Calculated properties

rev-vdW-DF2 predicts that gaseous MoCl5, the monomer of Mo2Cl10 (from the crystal with space group C2/m, 3 formula units per primitive cell) has a dipole moment of 0.63 D and a minimum harmonic wave number of 49 cm^-1.

PBE0-D3(BJ) gives gaseous Zr(NH2)(OMe)3 a dipole moment of 0.39 D, a HOMO eigenvalue of -6.77 eV, a calculated E_gap (HOMO-LUMO) of 6.44 eV, an E_ZPE of 388.7 kJ/mol, a S°(298 K) of 512 J/(mol K) and a harmonic frequency of the strongest IR band of 1210 cm^-1.

scalar-relativistic r2SCAN predicts that the chromium–niobium neutral-atom pair in isolation (lowest electronic state found, positive if the Nb end is positive) has a μ at 0.6 Å separation of 1.90 D, a μ at 0.7 Å separation of -0.55 D, a μ at 0.8 Å separation of -0.57 D, a μ at 0.9 Å separation of -0.57 D, a μ at 1 Å separation of -0.60 D and a μ at 1.1 Å separation of -0.45 D.

scalar-relativistic r2SCAN gives the chromium–tellurium neutral-atom pair in isolation (lowest electronic state found, positive if the Te end is positive) a μ at 0.7 Å separation of 0.12 D, a μ at 0.8 Å separation of -3.01 D, a μ at 0.9 Å separation of -3.01 D, a μ at 1 Å separation of -2.24 D, a μ at 1.1 Å separation of -0.80 D and a μ at 1.2 Å separation of -0.54 D.